{"formula": "BaSrRu4As4", "sg": "P4/mmm", "xc": "r²SCAN", "cell volume per atom [Å^3/atom]": 20.7}
{"formula": "rubidium tantalum vanadium oxide Rb6Ta5V5O28", "sg": "Cm, #8", "xc": "r²SCAN", "bulk modulus [GPa]": 85}
{"formula": "barium silver indium selenide BaAgInSe3", "sg": "Cmcm, #63", "xc": "r²SCAN+rVV10", "shear elastic modulus [GPa]": 11, "elastic modulus (E) [GPa]": 31}
{"formula": "rubidium zinc oxide Rb2Zn3O4", "sg": "C2/c, #15", "case": "(110) surface", "xc": "r²SCAN", "valence band maximum below the vacuum level [eV]": 2.84}
{"formula": "Hf3CO4", "sg": "R-3m, #166", "xc": "r²SCAN", "calculated bandgap energy [eV]": 1.56}
{"formula": "zirconium tin oxide Zr3SnO8", "sg": "Ia-3, #206", "xc": "PBEsol", "ΔEf [eV/atom]": -2.99}
{"formula": "MgZn8P2Se6", "sg": "Imm2", "xc": "r²SCAN+rVV10", "total magnetic moment per atom [μB per atom]": 0.00}
{"formula": "CrMn5RhIr5Pd", "sg": "I4mm, #107", "case": "(001) surface, slab: large", "xc": "RPBE", "energy of nitrogen adsorption with the revised Perdew–Burke–Ernzerhof (RPBE) functional [eV]": -0.64, "energy of oxygen adsorption with the revised Perdew–Burke–Ernzerhof (RPBE) functional [eV]": 0.68, "nitrogen adsorption energy minus oxygen adsorption energy calculated with the RPBE functional [eV]": -1.32}
{"formula": "Al3AsS3", "sg": "Cmc21, #36", "xc": "r²SCAN+rVV10", "cell volume per atom [Å^3/atom]": 22.1}
{"formula": "RbBa23Co7O36(NO4)", "sg": "Pm, #6", "xc": "r²SCAN+U", "ΔEf [eV/atom]": -2.32}
{"formula": "Sb2SeS2", "sg": "P21/m", "xc": "r²SCAN+rVV10", "total magnetic moment per atom [μB per atom]": 0.00}
{"formula": "La4Rh3Pt9 intermetallic", "sg": "Pm-3m, #221", "xc": "r²SCAN", "bulk modulus [GPa]": 142}
{"formula": "actinium nickel arsenide AcNi2As2", "sg": "P21/m, #11", "case": "(30-1) surface, non-spin-polarized", "xc": "r²SCAN", "surface energy γ [J/m²]": 0.98}
{"formula": "Ag6Mg3P4S16", "sg": "Pc", "xc": "HSE06", "calculated bandgap energy [eV]": 3.18}
{"formula": "CsSc2Se4", "sg": "R-3m", "xc": "r²SCAN+rVV10", "total magnetic moment per atom [μB per atom]": 0.00}
{"formula": "copper selenophosphate", "sg": "P-43m, #215", "xc": "r²SCAN+rVV10", "total magnetic moment per atom [μB per atom]": 0.00}